First-principles data

Sr2PdGa3 (P-6m2), wavelength: 633, thickness: 10
functional: PBEsol
smallest principal value of ħω_p: 3.79 eV
optical reflectance for 633 nm light: 62 %
plasmonic quality factor −ε1/ε2 at 633 nm: 0.40
perceptual lightness L*: 82
colour coordinate a*: -1
color coordinate b*: 11

Na3SnSb2 (Cmmm)
functional: r2SCAN+rVV10
smallest principal value of ħω_p: 3.79 eV
flat-surface absorptance averaged over the solar spectrum: 26 %
plasmonic quality factor −ε1/ε2 at 633 nm: 5.47
optical reflectance for 633 nm light: 66 %

Li2Mg5Hf10N16 (R-3m), wavelength: 633, thickness: 10
functional: r2SCAN
smallest principal value of ħω_p: 0.21 eV
ratio of the second-largest to the largest principal plasma energy: 1
width of the transparency window above the lowest plasmon: 0.00 eV
optical reflectance for 633 nm light: 44 %
plasmonic quality factor −ε1/ε2 at 633 nm: 0.97
perceptual lightness L*: 62

KOs2O6 (P-1)
functional: r2SCAN
smallest principal value of ħω_p: 1.48 eV
flat-surface absorptance averaged over the solar spectrum: 56 %
plasmonic quality factor −ε1/ε2 at 633 nm: 0.17
optical reflectance for 633 nm light: 42 %
luminous transmittance in daylight (10 nm film): 66 %
difference in reflectivity between polarization directions at a wavelength of 633 nm: 34 points

AcBiTe (P4/nmm)
functional: r2SCAN
smallest principal value of ħω_p: 0.63 eV
flat-surface absorptance averaged over the solar spectrum: 50 %
plasmonic quality factor −ε1/ε2 at 633 nm: 0.00
optical reflectance for 633 nm light: 34 %
luminous transmittance in daylight (10 nm film): 71 %

Th2SbTe (R-3m), wavelength: 800, thickness: 10
functional: PBEsol
smallest principal value of ħω_p: 4.72 eV
ratio of the second-largest to the largest principal plasma energy: 1
optical reflectance for 800 nm light: 58 %
plasmonic quality factor −ε1/ε2 at 800 nm: 0.82
perceptual lightness L*: 59
colour coordinate a*: 0.00

CaOsB (P4/nmm), wavelength: 1000, thickness: 10
functional: r2SCAN
smallest principal value of ħω_p: 2.11 eV
ratio of the second-largest to the largest principal plasma energy: 1
optical reflectance for 1000 nm light: 68 %
plasmonic quality factor −ε1/ε2 at 1000 nm: 1.37
perceptual lightness L*: 51
colour coordinate a*: 3

Ba2CdTe (Fm-3m)
functional: r2SCAN+rVV10
smallest principal value of ħω_p: 3.68 eV
flat-surface absorptance averaged over the solar spectrum: 51 %
plasmonic quality factor −ε1/ε2 at 800 nm: 0.76